Calculated properties

r²SCAN + Landauer transport run on W solutes at the coherent Σ3 (112) twin, tilt axis [1-10], in bcc Mo, substitutional at Mo site, 1.37 solute atoms/nm² (remark: this method missed its lab check on pure metals' clean boundaries; the solute hardly binds there; the solute's site lies off the boundary plane; may not be converged) finished: solute-induced increase in specific grain boundary resistance = 0.007 fΩ m², resistance-area product = 0.668 fΩ m², 1 − T̄ (T̄ = mean electron transmission probability) = 44.5 %, Landauer G/A = 0.6663 ×10¹⁵ S/m²
r²SCAN + Landauer transport run on substitutional Si on Al sites at the Σ3 (112)[1-10] STGB in CsCl-structured RuAl, segregant areal density 4.59 nm^-2 (remark: this method missed its lab check on pure metals' clean boundaries; the solute hardly binds there; the solute's site lies off the boundary plane; may not be converged) finished: solute-induced increase in specific grain boundary resistance = 0.071 fΩ m², resistance-area product = 0.726 fΩ m², 1 − T̄ (T̄ = mean electron transmission probability) = 49.8 %, Landauer G/A = 0.6860 ×10¹⁵ S/m²
PBEsol+SOC + Landauer transport run on N at the Σ5 (210)[001] symmetric tilt grain boundary in fcc Ir, interstitially segregated, 1.21 solute atoms per square nanometre (remark: the same calculation in r2SCAN missed its lab check on pure metals' clean boundaries; may not be converged) finished: solute-induced increase in specific grain boundary resistance = 0.050 fΩ m², resistance-area product = 0.549 fΩ m², 1 − T̄ (T̄ = mean electron transmission probability) = 51.8 %, Landauer G/A = 0.9431 ×10¹⁵ S/m²
PBEsol + Landauer transport run on O at the Σ3(112)[1-10] symmetric tilt GB in fcc Rh, interstitially segregated, 5.65 solute atoms per square nanometre (remark: the same calculation in r2SCAN missed its lab check on pure metals' clean boundaries; the solute changed the boundary's structure; the functionals differ widely on the added resistance; may not be converged) finished: solute-induced increase in specific grain boundary resistance = 0.048 fΩ m², resistance-area product = 0.434 fΩ m², 1 − T̄ (T̄ = mean electron transmission probability) = 49.9 %, Landauer G/A = 1.151 ×10¹⁵ S/m²